With mTASK, we obtain for a (100)-oriented Ca2HfO4 surface (No. 55) (slab thickness = 14.2 Å) a CBM depth below vacuum of 0.73 eV.
Calculations on a (100)-oriented InZnZr2 surface (No. 139) (slab thickness = 8.7 Å) with HSE06 (remark: doubtful: it includes the strain energy of another functional's geometry) yield a surface energy per unit area of 1.55 J/m^2.
With PBEsol, we obtain for the (010) surface of SnZrS3 (Pnma) (3.7 Å film) a CBM depth below vacuum of 4.39 eV.
With PBEsol, we obtain for a neutral vacant Fe site (Va_Fe) (next to 3 Fe and 9 Ni) in Fe4Ni7Pd (No. 2) (pure-element reservoirs, 24-atom supercell) an energy of formation of 1.75 eV.
With HISS, we obtain for Ba2MnO6U (No. 225) a calculated energy separation between the highest filled and lowest empty states of 2.649 eV and a largest single-site spin moment (m_max) of 4.121 μB.
With LDA, we obtain for a (010)-oriented CuSbTe surface (No. 62) (slab thickness = 8.6 Å) a calculated E_gap of 0.00 eV.
Calculations on Y3Pt2Ni (P21/m) with PBEsol yield a density of states N(E) averaged over approximately EF ± 0.4 eV of 0.643 states/eV per atom, a G_VRH of 31.41 GPa, an E_VRH of 85.40 GPa, a Poisson's ratio νH in the Hill approximation of 0.360, a longitudinal sound speed in the polycrystalline material of 3.885 km s⁻¹ and a vt (polycrystal) of 1.819 km s⁻¹.
With HSE06, we obtain for P substituting for O in LiH2OCl (Pmma) (1 in 8) a calculated energy separation between the highest filled and lowest empty states of 2.739 eV, a net spin magnetic moment per cell of 1 μB and a largest single-site spin moment (m_max) of 0.403 μB.
With HSE06, we obtain for a (11-20)-oriented Pb2S2SnTe surface (No. 164) (slab thickness = 8.5 Å) a CBM depth below vacuum of 3.24 eV.
Calculations on a (11-20)-oriented LaP2Pt2Sr surface (No. 164) (slab thickness = 6.2 Å) with r2SCAN+SOC (remark: doubtful: it includes the strain energy of another functional's geometry) yield a surface energy per unit area of 1.24 J/m^2.
Calculations on ordered Zr0.25Ti0.75Au (No. 99) with r2SCAN yield a lattice constant a of 4.790 Å and a cell length c of 6.150 Å.
Calculations on a (100)-oriented HgNa2Se4Sn surface (No. 82) (slab thickness = 16.8 Å) with r2SCAN+D3(BJ) (remark: doubtful: it includes the strain energy of another functional's geometry) yield a surface energy per unit area of 0.34 J/m^2.